First-principles data

With r2SCAN, we obtain for Li₃HoEr₂Se₆ (#12) a mean atoms-in-molecules (AIM) basin volume for Li of 4.1 Å3, a mean atoms-in-molecules (AIM) basin volume for Ho of 15.7 Å3, a mean atoms-in-molecules (AIM) basin volume for Er of 15.3 Å3 and a mean atoms-in-molecules (AIM) basin volume for Se of 35.7 Å3. With r2SCAN+rVV10, we obtain for Tl₃CePu₂S₆ (#12) an average electron effective mass of 6.20 m_0. With r2SCAN, we obtain for La3Rh3Te4 (I-43d) a La 5d electron count per atom (filled states) of 2.1, a La 5d-band center vs. EF (occupied states) of -2.48 eV, a La 4f electron count per atom (filled states) of 0.2, a La 4f-band center vs. EF (occupied states) of -1.63 eV, a Rh 4d electron count per atom (filled states) of 8.5 and a Rh 4d-band center vs. EF (occupied states) of -1.84 eV. With r2SCAN+rVV10, we obtain for Ba₂RhZnN (#11) a N 2p electron count per atom (filled states) of 4.4 and a N 2p-band center vs. EF (occupied states) of -2.67 eV. With r2SCAN shifted to the HSE06 gap, we obtain for Pd₃V₂S₈ (#55) a refractive index na at 589 nm of 3.80, an index of refraction along b at a wavelength of 589 nm of 3.91 and a real part of the refractive index for E ∥ c at 589 nm of 4.35. Calculations on YSc₃Zr₂N₆ (#12) with r2SCAN yield an electric field gradient Vzz at Y of -2.03 ×10²¹ V/m², a (Vxx − Vyy)/Vzz at the Y site of 0.14, an electric field gradient Vzz at Zr of -1.25 ×10²¹ V/m², a (Vxx − Vyy)/Vzz at the Zr site of 0.02, a size of the Zr NMR quadrupolar coupling CQ of 5.31 MHz and a frequency of the uppermost Zr NQR line of 1.59 MHz. With r2SCAN, we obtain for HfCrGa5 (P4/mmm) a 11 component of the elastic stiffness tensor in Voigt notation of 170 GPa, a 12 component of the elastic stiffness tensor in Voigt notation of 38.4 GPa, a 13 component of the elastic stiffness tensor in Voigt notation of 77.9 GPa, a 33 component of the elastic stiffness tensor in Voigt notation of 142 GPa, a 44 component of the elastic stiffness tensor in Voigt notation of 60.3 GPa and a 66 component of the elastic stiffness tensor in Voigt notation of 50.7 GPa. Calculations on CaZrI₆ (#15) with r2SCAN+rVV10 yield an energy above the hull (EAH) of 5 meV per atom, an E_coh of 3.47 eV atom⁻¹, a density ρ of 4.52 g cm⁻³ and a formation energy E_f calculated with spin–orbit coupling (SOC) of -1.334 eV atom⁻¹.